DFT results

SiH<sub>4</sub>(ads) → SiH<sub>3</sub>(ads) + H(ads) on NbSi<sub>2</sub>(10-12) (Si termination, Br precoverage 6.5 nm⁻²), 1.53 nm² cell
functional: harmonic transition-state theory on RPBE//rev-vdW-DF2
remark: the surface itself rearranges
log10 of the reverse rate constant in s⁻¹ at 300 °C, per site at unit coverages: 6.7
log10 of the reactive sticking coefficient at 300 °C, neglecting site blocking by the layer: -13.9